Computed values

PBEsol run on ZrRu3C (Pm-3m) finished: calculated bandgap = 0.0 eV
r2SCAN run on CaB2C2 (I4/mcm) finished: calculated bandgap = 0.7 eV
HSE06 run on ordered Ga0.75Al0.25P0.25As0.75 (P3m1), (0001) in-plane biaxial strain of -2% finished: calculated bandgap = 1.7 eV
HSE06 run on CaMg2VO4 (Cmmm) (remark: not the ground state) finished: calculated bandgap = 1.6 eV
DD-PBE0 run on ordered Mg0.25Cd0.75S (P-43m) finished: calculated bandgap = 3.0 eV
DD-r2SCANH run on tungstenite (WS2) (P6_3/mmc), +1.5% [11-20] uniaxial strain finished: calculated bandgap = 1.5 eV [observed: unstrained WS2 (2H, P63/mmc): band gap = 1.35 eV (bulk)]
HSE06 run on HgPbSe2 (P-4m2), +3% biaxial strain in the (110) plane, other dimensions held finished: calculated bandgap = 0.8 eV
HISS+SOC run on ordered BePbP1.5Sb0.5 (C2) (remark: doubtful) finished: calculated bandgap = 0.4 eV
HSE06 run on BeTe (P4_2/mnm), +1% [110] uniaxial strain finished: calculated bandgap = 2.6 eV [observed: unstrained BeTe (F-43m): band gap = 2.8 eV (indirect)]
HSE06 run on AlAg (P2_13) finished: calculated bandgap = 0.0 eV
HSE06 run on YCl (R-3m) finished: calculated bandgap = 0.0 eV
DSH run on AlSb, [110], [001] shear strain component = +1.5% finished: calculated bandgap = 1.8 eV [observed: unstrained AlSb (zincblende, F-43m): band gap = 1.58 eV (300 K)]
DD-RSH-CAM run on Ag2TeF6 (P-31m) finished: calculated bandgap = 5.0 eV
mTASK run on chalcopyrite InAgS2 (I-42d), +2% axial strain along [100] at fixed cross-section finished: calculated bandgap = 1.8 eV [observed: unstrained InAgS2 (chalcopyrite, I-42d): band gap = 1.9 eV (direct, at unspecified low temperature, electroreflectance)]
HSE06 run on InTlSr2Cl6 (R3) finished: calculated bandgap = 4.6 eV
sX-LDA run on skutterudite IrSb3, (111) in-plane biaxial strain of -1.6% (remark: doubtful: the gap is so narrow that the bands may be crossed or inverted) finished: calculated bandgap = 0.0 eV
DD-r2SCANH run on MgGeZn2SO3 (Pmm2) finished: calculated bandgap = 4.2 eV
PBEsol run on Ba2CdCaSe4 (P2/m) finished: calculated bandgap = 1.4 eV
r2SCAN run on CdAs2PbO6 (R3) finished: calculated bandgap = 1.3 eV
r2SCAN run on GaZn2Ti3 (Cmmm) finished: calculated bandgap = 0.0 eV
optB86b-vdW run on ordered V5In0.5Ga0.5 (C2/m) finished: calculated bandgap = 0.0 eV
HSE06 run on TiHfNS (R3m) finished: calculated bandgap = 0.0 eV
r2SCAN run on VW3 (Fm-3m) finished: calculated bandgap = 0.0 eV
MS0 run on ordered Sn0.4Ge0.6S0.4Se0.6 (R3m), P = 2 GPa (remark: doubtful: the gap is so narrow that the bands may be crossed or inverted) finished: calculated bandgap = 0.1 eV
LDA run on Co2MgP2 (I4/mmm) finished: calculated bandgap = 0.0 eV
optB86b-vdW run on InLiSSe (I2_12_12_1), +1.5% [100] uniaxial strain finished: calculated bandgap = 1.9 eV
HSE06 run on LuNbO4 (Cmcm) finished: calculated bandgap = 5.8 eV
HLE17 run on TiBaF6 (R-3m), +1.2% [11-20] uniaxial strain finished: calculated bandgap = 4.5 eV
PBEsol run on AuSrO2 (C2/m) finished: calculated bandgap = 1.4 eV
r2SCANh run on Al2NP (Pmn2_1), (001) in-plane biaxial strain of -1% finished: calculated bandgap = 1.2 eV
PBEsol+DMFT run on CoCaS2O8 (C2/m) finished: calculated bandgap = 5.3 eV
vdW-DF-cx run on O (Cmcm), P = 6 GPa finished: calculated bandgap = 0.9 eV